Calculated properties

α-quartz SiO2(0001) with 9.7 geminal silanols per nm², etch step (*O)2SiF(OH) + HF(g) + NH3(g) → (*O)2SiF2 + H2O(g) + NH3(g) (HF replacing OH, with NH3 as the proton's relay), 1.44 nm² cell by HSE06-D3(BJ)//r2SCAN+rVV10 (remark: r2SCAN+rVV10 missed its lab check on barriers; a higher saddle may lie on the way; a lower adsorbed state, with the proton already passed, may exist; a proton is already shared or passed in the adsorbed state; the saddle covers only a later part of the step; the saddle may be that of another motion) -> activation barrier (from the adsorbed state) 0.65 eV, overall barrier (largest rise from any state to a later one, desorption included) 1.34 eV
clean Si(001)-2×1, reaction Ga(CH3)3(g) → Ga(CH3)2* + CH3* (dissociative adsorption; the two halves go to the two atoms of one dimer) at whichever two nearby dimer atoms give the lowest path (bare Si and bare Si), 2.36 nm² cell by r2SCAN+rVV10 (remark: this method missed its lab check on barriers; no saddle was found; the barrier from the intact adsorbed state is unknown) -> activation barrier (from the start of the path) 0.00 eV